m-WO3(001), initially bare, θ(HCl) = 3.7 nm⁻², 1.08 nm^2 surface supercell by r2SCAN+rVV10 (remark: from a provisional projection) → mean H-O ICOHP (added H bonded to 1 O) -8.59 eV, mean H-O bond order ICOBI (added H bonded to 1 O) 0.66